{"compound": "dissociation of adsorbed Ir(acac)(CO)2 into adsorbed Ir(acac)(CO) and CO on Ir(111) holding 11.2 Al adatoms per nm²", "system": "1.61 nm² cell, acac: acetylacetonate", "method": "rev-vdW-DF2", "remark": "the surface itself rearranges; the search may have missed a lower arrangement of the layer; a lower path, on which other bonds change too, may exist; DFT didn't follow the whole path", "transition-state Ir–C bond length for the bond being broken [Å]": 1.91, "rigid-slab imaginary frequency at the first-order saddle point, given as a positive number [cm-1]": 94, "net atomic Bader charges summed over the adsorbate in the transition state [e]": -3.33, "zero-point vibrational energy correction to the forward reaction barrier [eV]": 0.00}
{"compound": "reaction Ru(EtCp)(dmpd)* → Ru(CH3C(CH2)CHC(CH2)CH2)(EtCp)* + H* on Ru(10-15) precovered with 5.9 NH per nm²", "system": "1.69 nm² cell, dmpd: 2,4-dimethylpentadienyl", "method": "optB88-vdW//rev-vdW-DF2", "remark": "the same calculation in rev-vdW-DF2 missed its lab check on clean surfaces' barriers; the layer rearranges into a higher form than its reference, and a lower one may exist; the barrier may be far too high, as the path may not begin at the reactant's lowest pose; the search may have missed a lower arrangement of the layer", "energy barrier for the surface reaction from the adsorbed initial state [eV]": 1.46}
{"compound": "α-aluminium oxide", "space_group": "R-3c, No. 167", "system": "Ca atom occupying an Al lattice site, charge +2, spin 3/2, about C3 symmetry, nucleus: Al with 6 O at 1.85 to 1.97 Å, 1.88 Å from the atom with the most spin, mean of 3 alike", "method": "PBEsol on HSE06 geometries", "remark": "the ground state is unsure", "e²qQ/h of ²⁷Al [MHz]": -1.12, "local spin population from Voronoi analysis [electrons]": -0.003}
{"compound": "zinc-blende ZnS", "space_group": "F-43m", "system": "C on S's site", "method": "DFT (r2SCAN)", "remark": "this charge state isn't settled", "C–Zn nearest-neighbour bond length for charge 0 [Å]": 2.03, "displacement of C from the lattice site in charge state 0 [Å]": 0.10, "C–Zn nearest-neighbour bond length for charge -1 [Å]": 1.97, "displacement of C from the lattice site in charge state -1 [Å]": 0.08}